Computed values

formula & symmetry & case & theory & remark & result \\
\hline
cubic NaBi$_{3}$ & Pm$\bar{3}$m, No. 221 & - & r2SCAN & doubtful & average electron speed at the Fermi level 8.954 10⁵ m/s \\
monoclinic Fe$_{2}$Co$_{2}$Pd$_{3}$Ni & P2/m, No. 10 & biaxially strained by +1.6% in the (001) plane & WC & - & magnetization M 1.42 μB/atom \\
cubic Rb$_{4}$TiSe$_{4}$ & P$\bar{4}$3m, No. 215 & - & LDA & - & bulk modulus B 20 GPa \\
cubic Ba$_{2}$ZrPbO$_{6}$ & Fm$\bar{3}$m, No. 225 & - & r2SCAN & - & density ρ 7.264 g/cm^3; average nearest-neighbour interatomic distance 2.275 Å; lattice parameter a 8.489 Å; average distance from the Pb site to its 6 nearest neighbors 2.161 Å \\